Computed values

r2SCAN run on orthorhombic Ba3BP3O12 (Ibca, no. 73) finished: conduction-band density-of-states effective mass = 0.52 m₀, effective density of states in the conduction band at 300 K = 9.4e+18 per cm³, spacing of the two lowest CBs = 0.39 eV, m_h* = 12 m₀, valence band DOS mass = 10 m₀, valence band effective density of states N_v at 300 K = 8e+20 per cm³